Calculated properties

HSE run on ferroelectric orthorhombic hafnium dioxide, Ti incorporated on the Hf sublattice (Ti_Hf), charge -2, spin 1, about C1 symmetry, nucleus: Hf with 7 O at 2.06 to 2.28 Å, 3.51 Å from the atom with the most spin (remark: hardly checked against measurements for such a metal; the electron may be partly the host's own; the isotropic part lacks core polarization) finished: principal ¹⁷⁷Hf hyperfine value (smallest in size) = 2.57 MHz, principal ¹⁷⁷Hf hyperfine value (middle in size) = 2.77 MHz, principal ¹⁷⁷Hf hyperfine value (largest in size) = 3.06 MHz